| Formula | Symmetry | lab value | Functional | Result |
|---|---|---|---|---|
| cubic FeMgH3 | No. 221 | - | r2SCAN | density 3.89 g/cm³; energy relative to the most stable decomposition products 169 meV per atom; atomization energy per atom 2.80 eV atom⁻¹; total density of states (TDOS) at E_F 0.08 per eV per atom |
| KVO3 | Pma2 | KVO3 (orthorhombic, Pbcm): density 2.848 g/cm³ (calculated from measured cell, X-ray density) | r2SCAN | density 2.80 g/cm³; energy relative to the most stable decomposition products 35 meV per atom; atomization energy per atom 5.32 eV atom⁻¹ |
| monoclinic Ca12Se3F20 | No. 12 | - | r2SCAN | density 3.45 g/cm³; energy relative to the most stable decomposition products 40 meV per atom; atomization energy per atom 5.30 eV atom⁻¹ |
| tetragonal ZnCuLi4Ge2 | No. 115 | - | r²SCAN+rVV10 | density 4.69 g/cm³; energy relative to the most stable decomposition products -7 meV per atom; atomization energy per atom 2.91 eV atom⁻¹; total density of states (TDOS) at E_F 0.19 per eV per atom |
| Fe2Pd6Cu | Fmmm | - | r2SCAN | density 10.63 g/cm³; energy relative to the most stable decomposition products -2 meV per atom; atomization energy per atom 4.37 eV atom⁻¹; total density of states (TDOS) at E_F 0.56 per eV per atom |
| Mg3As2 | P42/nmc | Mg3As2 (D5_3, Ia-3): density 3.165 g/cm³ | r²SCAN+rVV10 | density 3.14 g/cm³; energy relative to the most stable decomposition products 18 meV per atom; atomization energy per atom 3.08 eV atom⁻¹ |
| MnCoZn2 | I4/mmm | - | r2SCAN | density 7.95 g/cm³; energy relative to the most stable decomposition products -8 meV per atom; atomization energy per atom 2.86 eV atom⁻¹; total density of states (TDOS) at E_F 0.28 per eV per atom |
| orthorhombic Na4B5C5 | No. 46 | - | r2SCAN | density 2.39 g/cm³; energy relative to the most stable decomposition products 50 meV per atom; atomization energy per atom 5.34 eV atom⁻¹; total density of states (TDOS) at E_F 0.18 per eV per atom |
| tetragonal ordered Na0.5Li2.5P | No. 123 | - | r²SCAN+rVV10 | density 1.77 g/cm³; energy relative to the most stable decomposition products 35 meV per atom; atomization energy per atom 2.74 eV atom⁻¹ |
| Sc3B4S | P-6m2 | - | r2SCAN | density 3.70 g/cm³; energy relative to the most stable decomposition products 65 meV per atom; atomization energy per atom 6.12 eV atom⁻¹; total density of states (TDOS) at E_F 0.35 per eV per atom |
| SrCaO2 | R-3m | - | r2SCAN | density 4.30 g/cm³; energy relative to the most stable decomposition products 28 meV per atom; atomization energy per atom 5.46 eV atom⁻¹ |
| hexagonal Al2Ba4O7 | No. 194 | - | PBEsol | density 4.71 g/cm³; energy relative to the most stable decomposition products 195 meV per atom |
| KCaVO4 | Cmcm | - | HSE06 | density 3.02 g/cm³; energy relative to the most stable decomposition products -11 meV per atom |
| Ag3PS4 | Cm | - | r²SCAN+rVV10 | density 4.79 g/cm³; energy relative to the most stable decomposition products 10 meV per atom; atomization energy per atom 3.41 eV atom⁻¹ |
| rhombohedral MnBaF6 | No. 166 | density 4.58 g/cm³ (BaGeF6 type, X-ray density) | r2SCAN | density 4.62 g/cm³; energy relative to the most stable decomposition products -197 meV per atom; atomization energy per atom 4.69 eV atom⁻¹ |
| OsW2Te4 | P1 | - | r²SCAN+rVV10 | density 9.98 g/cm³; energy relative to the most stable decomposition products 37 meV per atom; atomization energy per atom 5.15 eV atom⁻¹ |